DFT results

Task: estimate the r2SCAN+rVV10 shifted to the HSE06 gap result for As3Ge3K2 (No. 58).
Answer: static index of refraction (electronic only) 2.96, high-frequency dielectric constant 8.75, 589 nm refractive index 3.64, long-wavelength birefringence 0.343, birefringence at a wavelength of 589 nm 0.586 and direct absorption onset at α = 1 μm⁻¹ 1.89 eV

Task: estimate the r2SCAN shifted to the HSE06 gap result for CuS2ScSeSr (No. 63).
Answer: static index of refraction (electronic only) 2.58, high-frequency dielectric constant 6.64, 589 nm refractive index 2.82, long-wavelength birefringence 0.183, birefringence at a wavelength of 589 nm 0.272 and direct absorption onset at α = 1 μm⁻¹ 2.43 eV

Task: estimate the r2SCAN+rVV10 shifted to the HSE06 gap result for CsCuHgSe2 (Cmme).
Answer: static index of refraction (electronic only) 2.44, high-frequency dielectric constant 5.97, 589 nm refractive index 2.69, long-wavelength birefringence 0.087, birefringence at a wavelength of 589 nm 0.132 and direct absorption onset at α = 1 μm⁻¹ 2.70 eV

Task: estimate the r2SCAN shifted to the HSE06 gap result for Ge2K3O8Pa (No. 164).
Answer: static index of refraction (electronic only) 1.74, high-frequency dielectric constant 3.02, 589 nm refractive index 1.76, long-wavelength birefringence 0.040, birefringence at a wavelength of 589 nm 0.042 and Abbe's number 40

Q: What does r2SCAN+U+rVV10 shifted to the HSE06 gap give for Cl12FeRb4Sb (No. 123)?
A: The static index of refraction (electronic only) is 1.82, the high-frequency dielectric constant is 3.33, the 589 nm refractive index is 2.00, the long-wavelength birefringence is 0.017, the birefringence at a wavelength of 589 nm is 0.062 and the direct absorption onset at α = 1 μm⁻¹ is 2.12 eV.

Task: estimate the r2SCAN+U+rVV10 shifted to the HSE06 gap result for Ca3I8V (No. 166).
Answer: static index of refraction (electronic only) 1.95, high-frequency dielectric constant 3.81, 589 nm refractive index 2.00, long-wavelength birefringence 0.028, birefringence at a wavelength of 589 nm 0.032 and Abbe's number 26

Q: What does r2SCAN+rVV10 shifted to the HSE06 gap give for C24H10Br2F8N4 (No. 2)?
A: The static index of refraction (electronic only) is 1.95, the high-frequency dielectric constant is 3.81, the 589 nm refractive index is 2.13, the long-wavelength birefringence is 0.921, the birefringence at a wavelength of 589 nm is 1.278 and the direct absorption onset at α = 1 μm⁻¹ is 2.97 eV.

Task: estimate the r2SCAN+rVV10 shifted to the HSE06 gap result for BiBr5Cs2 (No. 62).
Answer: static index of refraction (electronic only) 2.02, high-frequency dielectric constant 4.09, 589 nm refractive index 2.12, long-wavelength birefringence 0.044, birefringence at a wavelength of 589 nm 0.063 and Abbe's number 14

Q: What does r2SCAN+rVV10 shifted to the HSE06 gap give for C4HCl2NO2 (No. 14)?
A: The static index of refraction (electronic only) is 1.82, the high-frequency dielectric constant is 3.32, the 589 nm refractive index is 1.89, the long-wavelength birefringence is 0.462, the birefringence at a wavelength of 589 nm is 0.541 and the Abbe's number is 13.

Q: What does r2SCAN shifted to the HSE06 gap give for Tl2ScF5 (C2/c)?
A: The static index of refraction (electronic only) is 1.77, the high-frequency dielectric constant is 3.13, the 589 nm refractive index is 1.81, the long-wavelength birefringence is 0.042, the birefringence at a wavelength of 589 nm is 0.047 and the Abbe's number is 30.

Task: estimate the r2SCAN+rVV10 shifted to the HSE06 gap result for C6H4N2S4 (No. 14).
Answer: static index of refraction (electronic only) 2.08, high-frequency dielectric constant 4.32, 589 nm refractive index 2.24, long-wavelength birefringence 0.645, birefringence at a wavelength of 589 nm 0.866 and Abbe's number 6.1

Q: What does r2SCAN+rVV10 shifted to the HSE06 gap give for BrCl3K2Pd (No. 38)?
A: The static index of refraction (electronic only) is 1.77, the high-frequency dielectric constant is 3.13, the 589 nm refractive index is 1.82, the long-wavelength birefringence is 0.243, the birefringence at a wavelength of 589 nm is 0.290 and the direct absorption onset at α = 1 μm⁻¹ is 3.82 eV.

Q: What does r2SCAN shifted to the HSE06 gap give for F9Mg2Rb3Sr (No. 164)?
A: The static index of refraction (electronic only) is 1.44, the high-frequency dielectric constant is 2.09, the 589 nm refractive index is 1.45, the long-wavelength birefringence is 0.002, the birefringence at a wavelength of 589 nm is 0.003 and the Abbe's number is 110.

Task: estimate the r2SCAN+U+rVV10 shifted to the HSE06 gap result for Br4FeHg (No. 112).
Answer: static index of refraction (electronic only) 2.01, high-frequency dielectric constant 4.05, 589 nm refractive index 2.13, long-wavelength birefringence 0.007, birefringence at a wavelength of 589 nm 0.008 and direct absorption onset at α = 1 μm⁻¹ 2.87 eV

Task: estimate the r2SCAN shifted to the HSE06 gap result for SrCa2PdO5 (Immm).
Answer: static index of refraction (electronic only) 2.28, high-frequency dielectric constant 5.20, 589 nm refractive index 2.48, long-wavelength birefringence 0.110, birefringence at a wavelength of 589 nm 0.503 and direct absorption onset at α = 1 μm⁻¹ 1.79 eV

Q: What does r2SCAN+rVV10 shifted to the HSE06 gap give for C2H7IN6 (No. 33)?
A: The static index of refraction (electronic only) is 1.72, the high-frequency dielectric constant is 2.94, the 589 nm refractive index is 1.75, the long-wavelength birefringence is 0.087, the birefringence at a wavelength of 589 nm is 0.095 and the Abbe's number is 31.